Calculations on ordered Ga$_{0.2}$In$_{0.6}$Al$_{0.2}$N [Imm2] with GGA-PBEsol yield a bulk modulus B of 156 GPa.

Calculations on LaSc2ZnN [P4/mmm] with HISS yield a bulk modulus B of 92 GPa.